Simulation summary

BEEF-vdW predicts that an ultrathin sheet of FeGeOSe [No. 29] (1L) (remark: not the ground state) has a formation energy from the elements of -0.5 eV atom⁻¹.
PBEsol gives a neutral Ge-on-Al antisite in Y3NiAl3Ge2 [P31m] (27-atom cell) a density of states within about 0.4 eV of the Fermi energy of 0.437 states/eV per atom.
PBEsol+DMFT gives a neutral Ba vacancy defect (Vac_Ba) (site 1 of 2) in Ba3FeO9Ta2 [No. 164] (periodic cell with 30 atoms) a long-time d-shell moment in the paramagnet (maximum over sites) of 4.734 μ_B and an instantaneous d-shell moment (maximum over sites) of 4.759 μ_B.
PBEsol gives an Al-for-Ni substitution (Al_Ni) in L12 FeNi3 (on 1 of 24 sublattice sites) a substitution energy of -0.7 eV.